The (11-20) surface of InGaAlAs3 (space group P3m1) (6.2 Å film) was studied in DFT (PBEsol), where its calculated band gap equals 0.3 eV.
Within DFT (PBE), HfZr2CN2 (space group I4mm) (remark: without LO-TO splitting) is found to have a highest optical phonon frequency at Γ of 554 cm^-1.